Simulation summary

Compound; Case; Method; Result
transition state of the gas-phase reaction Hf(CH3)2Cp2 + Si(OH)(CH3)(OSiH3)2 → Hf(OSi(CH3)(OSiH3)2)(CH3)2Cp + CpH; "singlet path; second reactant: a molecular model of a silanol beside a methyl; surface modeled: a low-k organosilicate"; ωB97X-D3(BJ); "magnitude of the imaginary frequency 1274 cm-1; total Hirshfeld charge on the first reactant's atoms 0.04 e"
transition state of the gas-phase abstraction Ir(EtCp)(cod) + OH → Ir(cyclo[C(CHCH3)CHCHCHCH])(cod) + H2O; "doublet path; cod: 1,5-cyclooctadiene"; ωB97X-D3(BJ); "magnitude of the imaginary frequency 630 cm-1; total Hirshfeld charge on the first reactant's atoms 0.13 e; net spin population on the first reactant's atoms 0.33"